First-principles data

Q: What does HSE06 hybrid DFT give for substitutional Cr on the Si site in Si2N2O (space group Cmc2_1, no. 36) (charge +1, spin 1/2, about C1 symmetry, nucleus: Cr with 1 O at 1.70 Å and 3 N at 1.75 to 1.77 Å, part of the defect and with the most spin) (remark: transition-metal guests' couplings missed their lab check; the orbital term is left out, and may be large)?
A: The isotropic ⁵³Cr hyperfine coupling a is 20.1 MHz and the axial ⁵³Cr hyperfine coupling b (A∥ = a + 2b) is -20.5 MHz.